Calculated properties

tetragonal P42/nmc ZrO2 with La and V substituting 6.25% and 6.25% of the cations, respectively, stress-free, one quasi-random Zr28La2V2O64 cell by r2SCAN+rVV10 (remark: this method missed its lab check) => energy referenced to the monoclinic P2_1/c phase -31.7 meV per formula unit